With DFT-PBEsol, we obtain for ScY<sub>2</sub>N<sub>3</sub> (space group P-3m1) (lattice parameters set to GdY<sub>2</sub>N<sub>3</sub> values) a mean distance to the nearest neighbour of 2.426 Å and a mean distance from the Sc site to its 6 nearest neighbours of 2.387 Å. Calculations on ordered Mg<sub>0.25</sub>Zn<sub>0.75</sub>O (space group P3m1) ((11-20) biaxial strain, ε = -1.2%) with rigid-ion Morse (force field) yield a volume of 11.6 Å³ per atom.